Q: What does LDA give for the 8-formula-unit SrTiO3 perovskite supercell with 4 Ba substituted for Sr (one quasi-random cell, (110) film at 0% biaxial strain, space group Cc, pseudocubic axes a ≤ b, single domain at 0 K and fixed strain) (remark: the same calculation in r2SCAN+rVV10 missed its lab check; for one orientation of the dopants; seems to include a switch that may be irreversible; the cell is polar, so this may be a frozen ferroelectric's response; r2SCAN+rVV10 missed a lab check of how strain shifts anatase's soft mode; omits the quantum motion that keeps real SrTiO3 non-polar)?
A: The out-of-plane polarization change ΔP_⊥ under a field of 1 MV/cm applied in the softer sense is 42.22 μC cm⁻² and the energy density ∫E dP on charging to 1 MV/cm in the softer of the two out-of-plane directions is 4.20 J/cm³.